r2SCAN+rVV10 gives LaAg3SnO5 (P2) an enthalpy of formation of -1.55 eV per atom.
r2SCAN+rVV10 predicts that NbFe2C2 (P-1) has a largest local moment of 1.91 Bohr magnetons, a magnetic polarization J of 0.00 T and a magnitude of the spin polarization at the Fermi level of 0.00 %.
DFT-r2SCAN predicts that the (100) surface plane of As2Se3 (diarsenic triselenide) (C2/m) has a VBM depth below vacuum of 5.27 eV.
DFT-r2SCAN predicts that the (0001) surface of Ba2Mg(NH2)6 (R-3) has a surface formation energy of 0.05 J/m2.
DFT-r2SCAN predicts that Nb2CN (R-3m) has a density of 7.93 g/cm3, an energy relative to competing phases of 85 meV atom⁻¹, a cohesive energy (E_coh) of 7.22 eV per atom and a D(EF) of 0.29 per eV per atom.
DFT-r2SCAN predicts that LaZnO2 (P-3m1) has a magnetization M of 0.00 μ_B/atom.
DFT-r2SCAN gives Sc2Fe9Ga4Si2 (R-3m) a largest local moment of 2.50 Bohr magnetons, a magnetic polarization J of 0.37 T, a magnitude of the spin polarization at the Fermi level of 15 % and a ferromagnetic stabilization energy relative to the lowest competing magnetic order of -27 meV per magnetic atom.
PBEsol+DMFT at 600 K with a fixed double counting gives Sc2TiCoPd8 (P4/mmm) (double counting: fixed, bands: pbesol, kelvin: 600) a magnetic-ion contribution to the states at the poorer edge of the DMFT gap (0 if there is no gap or a wide band sets it) of 0.00 %.